Si: the Si(001) surface with 6 F added, structure df9ae3 by PBEsol => total energy change from the initial state 2.26 eV